DFT results

With DFT (r2SCAN), we obtain for a (01-1) slab of Cu2WO4 [P-1, triclinic] (terminated by a half layer of Cu, with O beneath) a surface energy per unit area of 0.3 J m⁻².

Calculations on C on O's site next to Mg on In's site in bixbyite In2O3 [Ia-3] with DFT (r2SCAN) (remark: C_O–Mg_In(+3) has rearranged away from the named sites; at or just beyond a band edge in HSE06) yield a (3+/0) defect level above the top of the valence band of 2.05 eV.